DFT results

cyclic CH2CH2CH2CHCH adsorbed on the Rh(100) surface; r2SCAN+rVV10//rev-vdW-DF2 (remark: the same calculation in rev-vdW-DF2 missed its lab check); energy of adsorption (negative = exothermic) -1.95 eV; formation energy ΔE_f with respect to gaseous CH4 and H2 3.47 eV
SiH3N(CH3)2 adsorbed on Si-terminated TaSi2(10-12) precovered with 7.9 CH3O per nm², 1.53 nm² cell; r2SCAN+rVV10//rev-vdW-DF2 (remark: the same calculation in rev-vdW-DF2 missed its lab check on clean surfaces; the surface itself rearranges; the layer rearranges into a lower form than its reference; an adsorbed state may be short-lived; it may split as it lands; the layer has a lower arrangement that the search missed; the search may have missed a lower arrangement of the layer; may include a further rebuilding of the surface); energy of adsorption (negative = exothermic) -0.35 eV
EtSH adsorbed on α-cristobalite SiO2(101) with 4.9 OCH3 per nm², undissociated, 0.61 molecules/nm²; RPBE-D3//r2SCAN+rVV10 (remark: not checked against measurements; distant slab atoms move, so it may depend on the cell's size; at best metastable, as a reacted form is lower in r2SCAN+rVV10); adsorption energy, defined as E(adsorbate/surface) − E(surface) − E(free adsorbate) -0.40 eV
F adatom on Al-terminated NiAl(100); optB88-vdW//rev-vdW-DF2 (remark: the same calculation in rev-vdW-DF2 missed its lab check); energy of adsorption (negative = exothermic) -6.06 eV; formation energy ΔE_f with respect to gaseous HF and H2 -2.27 eV